Computed values

ensemble Monte Carlo (on r2SCAN's valleys corrected by HSE06) run on ordered Mg₀.₂Zn₀.₈O (P3m1, no. 156) finished: (v_peak − vd(2E_peak))/v_peak for electrons at 600 K = 21 %, electron vd,max (600 K) = 1.79 10⁷ cm/s, field strength at which the electron drift velocity rises to 90% of its maximum (T = 600 K) = 360 kV/cm, MC-simulated electron mobility μn along the applied field at T = 600 K = 74 cm²/(V s), electron peak-velocity field at 600 K = 520 kV/cm, average electron energy at 100 kV/cm and 600 K = 0.089 eV
ensemble Monte Carlo (on r2SCAN's valleys corrected by HSE06) run on Ga₂MgS₂Se₂ (R3̄m, no. 166) finished: (v_peak − vd(2E_peak))/v_peak for electrons at 600 K = 20 %, electron vd,max (600 K) = 1.11 10⁷ cm/s, field strength at which the electron drift velocity rises to 90% of its maximum (T = 600 K) = 46 kV/cm, MC-simulated electron mobility μn along the applied field at T = 600 K = 250 cm²/(V s), average electron energy at 100 kV/cm and 600 K = 0.443 eV, average electron transit velocity for the first 50 nm traveled in a 100 kV/cm field at 600 K = 1.69 10⁷ cm/s